DFT results

Within r2SCAN+rVV10, the band of the torsion of SiH bonded to Si (mixed with the wag of H bonded to two Si; one mode per cell) at the reacting site after the step Si2H5* → SiH* + SiH4(g) (at two bonded surface atoms (Si-Si2H5 and Si-H)) on otherwise hydrogen-terminated Si(110) surface (cell area 1.3 nm²) (remark: the product may have lower forms; less sure, as it couples to atoms that were held) is found to have a harmonic vibrational wavenumber ν̃ of 451 cm^-1 and a harmonic wavenumber after deuteration (H → D) of 332 cm^-1.